{"compound": "orthorhombic C2 N4 Nb1 V5", "space_group": "Amm2", "system": "at the lattice parameters of Ta5NbC2N4", "method": "optB86b-vdW", "theoretical band gap [eV]": 0.00}
{"compound": "2H-YCuO2", "system": "under biaxial strain of -1% in the (0001) plane", "method": "DD-PBE0", "theoretical band gap [eV]": 4.41, "experiment": "unstrained YCuO2 (phase not stated): optical gap 3.5 eV"}